TiC (100), bare, reaction RuCp2 → Ru(C5H5)* + C5H5* (RuCp2 = bis(cyclopentadienyl)ruthenium), 1.21 nm² cell | rev-vdW-DF2//r2SCAN+rVV10 (remark: r2SCAN+rVV10 missed its lab check on barriers; a lower path may exist; a structure isn't fully relaxed; the path was followed in a higher electronic state) | activation barrier (from the adsorbed state): 2.10 eV | transition-state energy (relative to the separated reactants): 1.52 eV
bare TiN(100), reaction [C8H17S]* + Ru(tmm)(CO)3 → [C8H17S]Ru(tmm)(CO)2* + CO (Ru(tmm)(CO)3 = tricarbonyl(trimethylenemethane)ruthenium) at a full inhibitor layer of 1-octanethiol (bound by OctSH → C8H17S* + ½ H2; 5.6 per nm²), less one molecule per cell,, 1.78 nm² cell | r2SCAN+rVV10 (remark: not checked against measurements; from a constrained structure, not a true saddle; its electronic state is in doubt; the reference layer relaxed to a lower form) | activation barrier (from the adsorbed state): 3.30 eV
amorphous HfO2 with 6.7 OH per nm², reaction C3H4F3S* → C3H3F3 + S* + H* at a full inhibitor layer of CF3C2H4SH (bound by CF3C2H4SH + OH* → C3H4SF3* + H2O; 3.3 per nm²), 1.19 nm² cell | r2SCAN+rVV10 (remark: this method missed its lab check on layers' densities and losses; one patch of a glass that a learned potential made) | activation barrier: 1.87 eV | reaction energy (to the adsorbed products): 1.34 eV | reaction energy (to the separated products): 2.02 eV | desorption energy of the gaseous product: 0.68 eV
bare Co(0001), reaction Hf(OiPr)4 → Hf(OiPr)3* + OiPr* (Hf(OiPr)4 = tetraisopropoxohafnium), 1.47 nm² cell | r2SCAN+rVV10 (remark: this method missed its lab check on barriers) | activation barrier (from the adsorbed state): 0.42 eV | transition-state energy (relative to the separated reactants): -2.21 eV
methylated a-SiO2 (SiOCH model) with 2.8 Si-CH3 and 1.4 OH per nm², reaction Ru(acac)2(CO)2 → Ru(acac)2(CO)* + CO (Ru(acac)2(CO)2 = bis(acetylacetonato)dicarbonylruthenium) at a full inhibitor layer of acetic acid (bound by AcOH + OH* → C2H3O2* + H2O; 0.7 per nm²), 1.45 nm² cell | rev-vdW-DF2//r2SCAN+rVV10 (remark: not checked against measurements; crowded by its periodic images; one patch of a glass that a learned potential made; the slab may have a lower form) | activation barrier (from the adsorbed state): 2.29 eV
amorphous WO3 with 4.1 OH per nm² (a model of tungsten's native oxide), carrying the product of O-H* + Mo(MeCp)(CO)2(NO) → O-Mo(CO)2(NO)* + MeCpH, reaction Mo(CO)2(NO)* + H2 → Mo(CO)(NO)(H2)* + CO, 1.46 nm² cell | r2SCAN+rVV10 (remark: not checked against measurements; an approximate top, which may be no true saddle; includes a rearrangement of the surface; one patch of a glass that a learned potential made; the precursor's own reaction is doubtful) | activation barrier (from the adsorbed state): 1.51 eV
OH/H-terminated Si0.5Ge0.5(100) (Si-OH and Ge-H on every dimer, alternating from side to side along the row), reaction O-H* + Ru(tmm)(CO)3 → O-Ru(CO)3(tmm·H)* (Ru(tmm)(CO)3 = tricarbonyl(trimethylenemethane)ruthenium), 1.22 nm² cell | ωB97M-V//r2SCAN+rVV10 (remark: r2SCAN+rVV10 missed its lab check on barriers; a lower path may exist; one random arrangement of the alloy; the saddle covers only part of the step; the saddle may be that of another motion) | activation barrier (from the adsorbed state): 1.21 eV | transition-state energy (relative to the separated reactants): 0.60 eV
β-Si3N4(0001) terminated with 6.0 Cl/nm² and 6.0 NH/nm², reaction Cl* + Hf(NMe2)4 → NMe2* + HfCl(NMe2)3 (Hf(NMe2)4 = tetrakis(dimethylamido)hafnium), 1.50 nm² cell | ωB97M-V//r2SCAN+rVV10 (remark: r2SCAN+rVV10 missed its lab check on barriers) | activation barrier (from the adsorbed state): 1.94 eV | transition-state energy (relative to the separated reactants): 1.25 eV
amorphous MoO3 slab with a surface OH density of 4.1 per nm², modeling the native oxide on molybdenum, reaction RuCp2 → Ru(C5H5)* + C5H5* (RuCp2 = bis(cyclopentadienyl)ruthenium), 1.46 nm² cell | optB88-vdW//r2SCAN+rVV10 (remark: r2SCAN+rVV10 missed its lab check on barriers; a higher saddle may lie on the way; a lower path may exist; a structure isn't fully relaxed; an electron probably moves on adsorption; its electronic state is in doubt; one patch of a glass that a learned potential made; the adsorbed molecule is an ion; the path was followed in a higher electronic state; the saddle covers only part of the step) | activation barrier (from the adsorbed state): 2.63 eV
bare Mo(110), reaction HfCp2Me2 → HfC6H8* + C5H5* + CH3* (in which further bonds part too; HfCp2Me2 = bis(cyclopentadienyl)dimethylhafnium), 1.12 nm² cell | RPBE//r2SCAN+rVV10 (remark: r2SCAN+rVV10 missed its lab check on barriers; a higher saddle may lie on the way; other bonds change too; the adsorbed molecule has a nearly broken bond; the saddle covers only part of the step) | activation barrier (from the adsorbed state): 0.15 eV
a-Si2N2O with mixed termination (1.7 NH2 + 3.4 OH + 3.4 NH per nm²), reaction N-H* + Mo(PhEt)2 → N-Mo(PhEt)(PhEt·H)* (Mo(PhEt)2 = bis(ethylbenzene)molybdenum), 1.18 nm² cell | optB88-vdW//r2SCAN+rVV10 (remark: r2SCAN+rVV10 missed its lab check on barriers; a lower path may exist; crowded by its periodic images; its edge-sharing tetrahedra may be unusually reactive; one patch of a glass that a learned potential made; the slab has a lower form) | activation barrier (from the adsorbed state): 2.15 eV | transition-state energy (relative to the separated reactants): 1.01 eV
Cl-passivated Si(100)-2×1 with each dimer atom bonded to one Cl, reaction MoOCl4 → MoOCl4 (which only trades Cl with the surface, and is left with no bond to it), 1.18 nm² cell | rev-vdW-DF2//r2SCAN+rVV10 (remark: r2SCAN+rVV10 missed its lab check on barriers; the saddle covers only part of the step) | activation barrier (from the adsorbed state): 0.94 eV | transition-state energy (relative to the separated reactants): 0.54 eV